Computed values

Task: estimate the r²SCAN result for C₈NbSi₇ (Cm).
Answer: density of states within about 0.4 eV of the Fermi level 0.172 states/eV per atom

Q: What does PBEsol give for CHf₂N₄Zr₃ (R3̄m) (+1% equibiaxial strain in (0001))?
A: The calculated band gap is 0.00 eV.

Q: What does HSE06@PBE give for AlGa₅N₆ (Cm) (+0.8% equibiaxial strain in (010))?
A: The calculated band gap is 3.23 eV.

Q: What does PBE give for ordered Cd₀.₂Zn₀.₈S (I4̄m2) ((110) biaxial strain, ε∥ = +3%, ε⊥ = 0)?
A: The hole mass (harmonic mean over directions) is 0.338 m_e, the energy relative to the unstrained cell is 15.18 meV/atom and the mean in-plane stress, positive in tension is 3.817 GPa.